DFT results

[HSE06] ordered LaIn₀.₂₅Ga₀.₇₅O₃ (P1̄): mean separation ⟨d⟩ between gallium and its 6 closest neighbors = 2.006 Å
[r²SCAN] AlGaNi₄ScTi (Imm2): mean separation ⟨d⟩ between gallium and its 6 closest neighbors = 2.412 Å